Crystal & Case & Theory & Remark & +3/+1 trap level above the valence band edge of 4H-SiC [eV] \\
\hline
Si vacancy with added H near the interface of SiO2 on the polar faces of 4H-SiC & 3.2 Å into the 4H-SiC from interface 1, the Si face, (0001), of 4H-SiC against SiO2 & r2SCAN & one site in one model; one charge is only metastable; the passivant doesn't stay bonded at the defect; the defect moves or rebonds away from this site; the same calculation in HSE06 missed its lab check & -0.09 \\